crystal & symmetry & functional & E_form [eV atom⁻¹] \\
\hline
Pb2Ni2OF6 & Fd-3m & PBE+U & -2.24 \\
TiSi5N8 & I-4 & DFT-PBE & -0.99 \\